Ta2N (P-3m1), randomly placed O atoms on N sites, 6.1 per 100 lattice sites, or 18% of the N sites / LDA on PBEsol geometries (remark: a cell changed shape, which a film might not allow) / density of states at the Fermi level 0.49 states/(eV atom)
gas-phase reaction PMe2(NMe2) → PMe2 + NMe2 / r²SCAN-D4//PBE0-D3(BJ) (remark: not checked against measurements) / ΔH_diss(298 K) of the bond 258.3 kJ mol⁻¹